Simulation summary

tetragonal magnesium boronitride (Mg3BN3) (space group #123)
functional: PBEsol
bulk modulus: 121 GPa

orthorhombic indium oxide bromide (InOBr) (space group #59)
functional: rev-vdW-DF2
bulk modulus: 34 GPa

Hg2Be4SeTe5 (space group P3m1)
functional: PBEsol
bulk modulus: 52 GPa

Ti4Ru3Al (space group Pmmm)
functional: MACE-MPA-0 (machine-learned potential)
bulk modulus: 197 GPa

triclinic BaAgAuSiTe3Se (space group #1)
functional: PET-OMat-S (machine-learned potential)
bulk modulus: 23 GPa

tetragonal LaPt3Ge (space group #99)
functional: PBEsol
bulk modulus: 148 GPa

triclinic C12H18Cd2Cl4N6Te2 (space group #2)
functional: HSE06+D3(BJ)
bulk modulus: 13 GPa

trigonal MgZn3SeTe3 (space group #156)
functional: PBEsol
bulk modulus: 48 GPa